1. orthorhombic Sc₃As₂Se(010) slab [Immm, orthorhombic]: r2SCAN+rVV10 work function 3.44 eV